Computed values

With DFT-r2SCAN, we obtain for Zr3NiPt2ZnAl2 (Amm2) a formation enthalpy of -0.91 eV/atom.
With DFT-r2SCAN, we obtain for Ba3AlSn3 (C2/m) a Ba 5d PDOS at E_F (states/eV/Ba atom) of 0.33, an Al 3p PDOS at E_F (states/eV/Al atom) of 0.16, a Sn 5s PDOS at E_F (states/eV/Sn atom) of 0.020 and a Sn 5p PDOS at E_F (states/eV/Sn atom) of 0.19.
With r2SCAN+rVV10, we obtain for trigonal Cl6 In1 Sc1 Sn1 (P312) an effective mass of electrons of 6.10 m_0.
Calculations on rhombohedral Ir1 K1 S2 (R-3m) with r2SCAN shifted to the HSE06 gap yield a n_⊥c (λ = 589 nm) of 3.20 and a real part of the refractive index for E ∥ c at 589 nm of 2.51.